First-principles data

Zn$_{2}$SiO$_{4}$-III (Pnma, #62) was studied in HSE06 with spin-orbit coupling where it matters, over all directions, where its effective mass of electrons equals 0.40 m_0. Lu2CdSe4 (Fd-3m) was studied in r2SCAN+rVV10, without spin-orbit coupling, over all directions, where its effective mass of electrons equals 0.21 m_0. In3AlO6 (R-3) was studied in r2SCAN+rVV10, where its effective mass of electrons equals 0.25 m_0. SrZr$_{2}$O$_{5}$ (Pnma, #62) was studied in HSE06 with spin-orbit coupling where it matters, over all directions, where its effective mass of electrons equals 1.01 m_0. Within HSE06 with spin-orbit coupling where it matters, over all directions, Al$_{4}$SiC$_{4}$ (Pnma, #62) is found to have an effective mass of electrons of 0.35 m_0. Sr2Pr2NiCrO8 (Amm2) was studied in r2SCAN+rVV10, where its effective mass of electrons equals 4.40 m_0. CdS (P6$_{3}$mc, #186) was studied in r2SCAN+rVV10, where its effective mass of electrons equals 0.16 m_0. Experiment gives CdS (phase not stated) an electron mass of 0.2 m_e (isotropic). AgHg$_{2}$AlS$_{4}$ (I$\bar{4}$2m, #121) was studied in r2SCAN+rVV10, without spin-orbit coupling, over all directions, where its effective mass of electrons equals 0.15 m_0. SrMg$_{2}$Ga$_{2}$N$_{4}$ (Cm, #8) was studied in HSE06 with spin-orbit coupling where it matters, over all directions, where its effective mass of electrons equals 0.24 m_0. Within HSE06 with spin-orbit coupling where it matters, over all directions, BiInTeO6 (P-31c) is found to have an effective mass of electrons of 0.50 m_0. Mg$_{2}$ZnO$_{3}$ (I4/mmm, #139) was studied in r2SCAN, without spin-orbit coupling, over all directions, where its effective mass of electrons equals 0.33 m_0. Within r2SCAN, without spin-orbit coupling, over all directions, Ti$_{3}$GeO$_{8}$ (C222, #21) is found to have an effective mass of electrons of 1.05 m_0. perovskite PrCrO$_{3}$ was studied in r2SCAN+rVV10, where its effective mass of electrons equals 1.07 m_0. Within r2SCAN+rVV10, ScGaO$_{3}$ (C2/m, #12) is found to have an effective mass of electrons of 0.48 m_0. RaCaTi2O6 (P4/mmm) was studied in HSE06 with spin-orbit coupling where it matters, over all directions, where its effective mass of electrons equals 0.72 m_0. Within HSE06 with spin-orbit coupling where it matters, over all directions, defect chalcopyrite ZnAl$_{2}$Te$_{4}$ (carriers: electrons) is found to have an effective mass of electrons of 0.29 m_0.